Ge(100)-2×1 surface saturated with H–Ge–Ge–OH dimers, all oriented the same way within a row, Si atom (in SiH3; bonded to 3 H, and to O of the surface) of the adsorbed product of the step O-H* + SiH3(NiPr2) → O-SiH3* + HNiPr2, areal coverage of 0.78 per square nanometer by PBEsol ΔSCF on r2SCAN+rVV10 geometries (remark: its lab check passed, but had no case like this; the product may have lower forms) -> Si 2p3/2 core ionization energy (relative to the vacuum level of the surface with no adsorbate, calibrated using one experimental peak) 105.54 eV
surface reaction CH2C(CH2)CH2O(ads) → tmm(ads) + O(ads) on Ru(10-15), tmm: trimethylenemethane by harmonic transition-state theory on rev-vdW-DF2 (remark: this method missed its lab check on barriers) -> log10(kf/s⁻¹) at 200 °C 5.6, log10(kf/s⁻¹) at 300 °C 6.9, log10(kf/s⁻¹) at 400 °C 7.8, log10 of the site-normalized backward rate constant in s⁻¹ at unit coverages, 300 °C -3.8
gaseous ZrI3, name: zirconium triiodide by ωB97X-D3(BJ) -> harmonic vibrational frequency of mode 1 of 6 (ascending order) 39 cm-1, harmonic vibrational frequency of mode 2 of 6 (ascending order) 40 cm-1, harmonic vibrational frequency of mode 3 of 6 (ascending order) 43 cm-1, harmonic vibrational frequency of mode 4 of 6 (ascending order) 170 cm-1, harmonic vibrational frequency of mode 5 of 6 (ascending order) 288 cm-1, harmonic vibrational frequency of mode 6 of 6 (ascending order) 289 cm-1
B at the metal/ceramic-type coincidence boundary joining Rh(111) to the Si-terminated (111) face of 3C-SiC, preferred interstitial site, one solute in every 0.75 nm², 4:3 surface cells coincident, 30° twist, SiC lattice strained by 0.7% and 0.7% by DFT-r2SCAN (remark: not checked against measurements; an idealized interface, with no sites tried inside the SiC) -> impurity segregation energy, bulk Rh interstitial site as zero (negative = exothermic segregation) -0.31 eV
h-boron nitride, Nb-for-B substitution by r2SCAN+rVV10 with HSE06 band edges (remark: such peaks were too low in GaN) -> peak photon energy emitted if hole capture by the 0 charge state is radiative 2.39 eV
the reaction SiBr2Cl2* → SiBr2Cl* + Cl* on Si/Ti-terminated C54-TiSi2(131) (axes a < b < c) by harmonic transition-state theory on RPBE//rev-vdW-DF2 (remark: it probably has a faster way to split; the reactant is unbound in this method, so this means little) -> log10(kf/s⁻¹) at 200 °C 12.7, log10(kf/s⁻¹) at 300 °C 12.7, log10(kf/s⁻¹) at 400 °C 12.8
gas-phase dissociative ionization e⁻ + MoO2(OMe)2 → MoO(OMe)2 + O⁺ + 2 e⁻ by ωB97M-V//ωB97X-D3(BJ) (remark: not checked against measurements; a ground state's spin is unsure) -> thermodynamic threshold energy at 0 K 20.09 eV
[Cu(C4H4NO2)(H2O)](aq), linear, singlet, ligand bound by 1 amide N; ligand, in any protonation state: succinimidate by B3LYP-D4/C-PCM with no outer waters -> bond length from Cu to the ligand's amide N 1.879 Å, d(Cu–OH2) 1.928 Å
wurtzite Al0.67Sc0.33N alloyed with La at 16.7% of the cation sites, (0001) film, -1% biaxial strain, Al24Sc16La8N48 SQS cell, homogeneous polarization switching via the h-BN-like structure by DFT-r2SCAN (remark: not checked against measurements) -> ΔEsw (switching barrier) 298.0 meV per formula unit, energy difference between the reversed and initial states at fixed dopant positions 1.2 meV per formula unit, ferroelectric polarization Ps along c, half of the total reversal 2P_s 101.2 μC/cm²
cobalt disilicide (space group #225), slip by 1/2[1-10] on the (111) plane, narrowly spaced planes, interplanar spacing 0.77 Å by DFT-r2SCAN (remark: not checked against measurements; this method probably overstates the magnetism) -> unstable stacking energy, atoms relaxed laterally as well as along the fault normal 2476 mJ/m², fractional slip displacement at the energy maximum, with lateral as well as normal relaxation 0.43
α-quartz silica (space group #154), F-for-O substitution paired with a C-for-Si substitution, charge 0, spin 1/2, about C1 symmetry, nucleus: O with 1 C at 1.36 Å and 1 Si at 1.64 Å, 1.36 Å from the atom with the most spin by r2SCAN on HSE06 geometries (remark: in a test radical the isotropic part was over 25% off the all-electron value) -> isotropic ¹⁷O HFCC -20.9 MHz, b(¹⁷O) in A∥ = a + 2b -17.3 MHz
gaseous Mn(EtCp)2, name: bis(ethylcyclopentadienyl)manganese by B2GP-PLYP-D3(BJ)//ωB97X-D3(BJ) (remark: a ground state's spin is unsure) -> electronic energy of the sextet relative to the doublet -0.04 eV
the reaction Ti(CH3CH(CH2)CH3)CpCl2* → Ti(CH3C(CH2)CH3)CpCl2* + H* on Al-terminated Al3Ti(110) by harmonic transition-state theory on optB88-vdW//rev-vdW-DF2 (remark: the same calculation in rev-vdW-DF2 missed its lab check on barriers; the barrier may be too low, as DFT didn't follow the whole path) -> log10(kf/s⁻¹) at 200 °C 6.4, log10(kf/s⁻¹) at 300 °C 7.5, log10(kf/s⁻¹) at 400 °C 8.3, log10 of the site-normalized backward rate constant in s⁻¹ at unit coverages, 300 °C 10.7
gas-phase reaction Sb(NMe2)3 + HF → SbF(NMe2)2 + HNMe2 by PBE0-D3(BJ) (remark: not checked against measurements) -> reaction enthalpy at 298 K -65.1 kJ/mol, reaction entropy ΔSr (298 K, 1 bar) 43 J/(mol K)
silicon adlayer on silicon-terminated TaSi2(10-12), supercell area of 1.53 nm² by rev-vdW-DF2 -> work function at a coverage of 7.9 per nm² 4.83 eV, average Bader charge per adsorbate at a coverage of 7.9 nm⁻² -0.08 e, work function at a coverage of 13.8 per nm² 4.75 eV, average Bader charge per adsorbate at a coverage of 13.8 nm⁻² -0.04 e
HF on an a-Al2O3 surface with an OH density of 7.2 nm⁻², adsorbed as the whole molecule, 0.90 per square nanometre by r2SCAN+rVV10 (remark: not checked against measurements; one small patch, and a learned potential made the glass; the surface is metastable, as it has a lower form; at best metastable, as a reacted form is lower in r2SCAN+rVV10) -> adsorption energy (negative if bound) -0.94 eV
SiOCH(CH2N(CH3)2)(CH3) adsorbed on Ni/Si-terminated NiSi(111) precovered with 7.8 O per nm², supercell area of 1.16 nm² by rev-vdW-DF2 (remark: this method missed its lab check on clean surfaces; the surface itself rearranges; the layer rearranges into a lower form than its reference; the search may have missed a lower arrangement of the layer) -> formation energy relative to CH4(g), NH3(g), H2O(g), SiH4(g) and H2(g) 2.07 eV, E_ads − E_ads(clean surface), positive if weaker 0.18 eV
Se vacancy with added N near the interface of amorphous HfO2 on monolayer WSe2, defect depth 1.6 Å from interface 1, host monolayer WSe2 by HISS (remark: one site in one model; not checked against measurements) -> passivation reaction energy (negative if exothermic) exchanging atoms with N2 molecules (Fermi level at mid-gap of monolayer WSe2) -2.07 eV, passivation reaction energy (negative if exothermic) from NH3, releasing 3/2 H2 (Fermi level at mid-gap of monolayer WSe2) -0.85 eV
stepped Si(001)-2x1:Cl surface, SB steps, rebonded edge structure, reaction H(g) + Cl* → HCl(g) (abstraction by a radical) at a surface Si atom that is rebonded to a step, 4.73 nm² supercell by HSE06-D3(BJ)//r2SCAN+rVV10 (remark: r2SCAN+rVV10 missed its lab check on barriers) -> energy barrier measured from the adsorbed state 0.37 eV, apparent barrier referenced to separated reactants 0.34 eV, reverse activation energy from the adsorbed products 0.84 eV, effective energy barrier including the desorption step (largest climb from any state to any later state) 0.37 eV
gas-phase dissociative ionization e⁻ + ZrF3(NMe2) → ZrF3 + NMe2⁺ + 2 e⁻ by r2SCAN-D4//ωB97X-D3(BJ) (remark: not checked against measurements; a ground state's spin is unsure; the ion is taken intact, though it has a lower isomer) -> thermodynamic threshold energy at 0 K 12.29 eV
the reaction CHC* → CH* + C* on Si-terminated Mo3Si(110) by optB88-vdW//rev-vdW-DF2 (remark: the same calculation in rev-vdW-DF2 missed its lab check) -> activation energy from the adsorbed reactant 1.59 eV
HfCl4 adsorbed at the bare WC(0001) surface terminated by W atoms, coverage 1.14 per nm², reacted: split into HfCl2 (on W) and 2 × Cl (on W), 2 Hf-Cl bonds opened by vdW-DF2 (remark: the same calculation in r2SCAN+rVV10 missed its lab check; other products may be lower) -> reactive chemisorption energy, gas-phase reference (negative = exothermic) -1.18 eV
clean Cu(111) surface, reaction SiH2(NEt2)2 → C8H21N2Si* + H* (by C-H scission; SiH2(NEt2)2 = bis(diethylamino)silane), in-plane cell area 1.48 nm², pressure of the gas 10 Pa by transition-state theory on r2SCAN+rVV10 (remark: this method missed its lab check on sticking probabilities; assumes that the H is carried off; with estimated vibrations) -> log10 of the site-normalised net rate (s⁻¹) at 150 °C, parallel reactions not considered 2.8, log10 of the site-normalised net rate (s⁻¹) at 250 °C, parallel reactions not considered 4.1, log10 of the site-normalised net rate (s⁻¹) at 350 °C, parallel reactions not considered 4.1, log10 of the site-normalised net rate (s⁻¹) at 450 °C, parallel reactions not considered 3.6
the gas-phase ion-pair formation e⁻ + CF3O → COF2⁺ + F⁻ + e⁻, parent molecule: trifluoromethoxy radical by ωB97M-V//ωB97X-D3(BJ) (remark: not checked against measurements) -> thermodynamic threshold energy at 0 K 10.56 eV